Simulation summary

r2SCAN meta-GGA gives Na substituting for K (10-fold site) in HgK4P2 (R-3m) (1 of 16 replaced) a unit-cell parameter a of 5.632 Å, a lattice parameter c of 26.89 Å, an average bond length at the dopant site (10 nearest neighbors) of 3.587 Å and a relative change in volume per atom of -1.687 %.

Measurements on CdI2 (P-3m1) find a = 4.24, c = 20.52 Å (P-3m1 polytype with c = 20.52 A). Measurements on CdI2 (phase not stated) find a density of 5.64 g/cm³. PBE+D3(BJ) predicts that 6H-CdI2 (P-3m1) has a unit-cell parameter a of 4.241 Å, a lattice parameter c of 20.50 Å, a volumetric mass density of 5.712 g/cm^3, an average nearest-neighbour interatomic distance of 2.998 Å and an average layer spacing d_avg of 6.835 Å.

DFT (PBEsol) gives BaTiO3 (C2221) a unit-cell parameter a of 5.709 Å, a cell parameter along the b axis of 9.850 Å and a lattice parameter c of 13.90 Å.

DFT (PBEsol) gives BrCl5K6 (C2/m) a unit-cell parameter a of 23.14 Å, a cell parameter along the b axis of 4.453 Å, a lattice parameter c of 7.718 Å and a conventional-cell β of 109.5 °.

DFT (PBEsol) predicts that CrMoN4W2 (P-3m1) (remark: doubtful) has a unit-cell parameter a of 2.822 Å and a lattice parameter c of 11.03 Å.

PBE+D3(BJ) predicts that ordered GaSe0.75S0.25 (P3m1) has a unit-cell parameter a of 3.738 Å and a lattice parameter c of 31.63 Å.

In the lab, Nb (Im-3m) shows a = 3.29 Å (bcc) and a density of 8.57 g/cm³ (cubic, 298 K). DFT (PBE) predicts that niobium (Im-3m) has a unit-cell parameter a of 3.310 Å, a volumetric mass density of 8.511 g/cm^3, an average nearest-neighbour interatomic distance of 2.866 Å and a shortest interatomic contact of 2.866 Å.

As measured, GaP (F-43m) has a = 5.44 Å (zincblende, 298 K) and a density of 4.13 g/cm³ (theoretical density). DFT (PBE) gives zinc-blende gallium phosphide a unit-cell parameter a of 5.510 Å, a volumetric mass density of 3.998 g/cm^3, an average nearest-neighbour interatomic distance of 2.386 Å and a shortest interatomic contact of 2.386 Å.